Computed values

Cs20Li2Cu8TiNb8MoTe40 (space group C2, no. 5) by r2SCAN, from the elastic constants -> longitudinal sound velocity vl (polycrystalline average) 2.10 km/s, transverse elastic wave velocity vt of the polycrystalline material 1.07 km/s, Debye characteristic temperature from elastic data 97 K
Cu23ZnAs7PoS32 (space group Cm, no. 8) by r2SCAN, from the elastic constants -> longitudinal sound velocity vl (polycrystalline average) 5.12 km/s, transverse elastic wave velocity vt of the polycrystalline material 2.62 km/s, Debye characteristic temperature from elastic data 329 K
Hf4Ag2AlN2 (space group P6_3/mmc, no. 194) by r2SCAN, from the elastic constants -> longitudinal sound velocity vl (polycrystalline average) 4.71 km/s, transverse elastic wave velocity vt of the polycrystalline material 2.61 km/s, Debye characteristic temperature from elastic data 342 K
rock-salt SrSe (space group Fm-3m) by r2SCAN+rVV10, from the elastic constants -> longitudinal sound velocity vl (polycrystalline average) 4.40 km/s, transverse elastic wave velocity vt of the polycrystalline material 2.61 km/s, Debye characteristic temperature from elastic data 272 K